ThP2S6 (#84), (101) facet, film 11.3 angstroms in thickness by PET-OMat-S+D3(BJ) (machine-learned potential) -> E_surf 0.40 J/m2
Y3Cu2Zn4 (#12), (001) facet, film 15.1 angstroms in thickness by r2SCAN -> E_surf 1.06 J/m2
NbCoB2 (#62), (010) facet, film 7.9 angstroms in thickness by rMS-RPBEl (remark: doubtful: it includes the strain energy of another functional's geometry) -> E_surf 3.34 J/m2
Mn3Sn (#194), (10-10) facet, film 4.6 angstroms in thickness by PET-OMat-S (machine-learned potential) -> E_surf 1.07 J/m2
RhSn4 (I41/acd), (001) surface, 5.8 Å film by PET-MAD-S 1.6 (machine-learned potential) -> E_surf 0.54 J/m2
Ti2Ru3Sb2 (#160), (11-20) facet, film 4.4 angstroms in thickness by r2SCAN -> E_surf 1.67 J/m2
TiAs (#198), (001) facet, film 10.0 angstroms in thickness by HSE06 (remark: doubtful: it includes the strain energy of another functional's geometry) -> E_surf 1.22 J/m2
CoCu5Sn6 (R-3), (11-20) surface, 10.6 Å film by rVV10 (remark: doubtful: it includes the strain energy of another functional's geometry) -> E_surf 1.03 J/m2
MgPtAgGa (#216), (110) facet, film 4.5 angstroms in thickness by HISS (remark: doubtful: it includes the strain energy of another functional's geometry) -> E_surf 0.86 J/m2
TiRuRhZn (F-43m), (110) surface, 8.5 Å film by r2SCAN -> E_surf 2.17 J/m2
Hf2Co2In (#127), (100) facet, film 7.1 angstroms in thickness by HSEsol (remark: doubtful: it includes the strain energy of another functional's geometry) -> E_surf 2.13 J/m2
rutile IrO2, (101) facet, film 10.3 angstroms in thickness by LDA (remark: doubtful: it includes the strain energy of another functional's geometry) -> E_surf 2.22 J/m2
Pd2Sn3 (#194), (0001) facet, film 13.0 angstroms in thickness by r2SCAN+SOC -> E_surf 0.86 J/m2
Fe3CoNi6 (#11), (010) facet, film 6.0 angstroms in thickness by PBEsol -> E_surf 2.40 J/m2
wolframite-type FeVO4 (#13), (001) facet, film 9.5 angstroms in thickness by PBEsol (remark: not the ground state) -> E_surf 0.91 J/m2
Au3In4Sb2 (#71), (010) facet, film 4.7 angstroms in thickness by PET-OMAD-S (machine-learned potential) -> E_surf 0.50 J/m2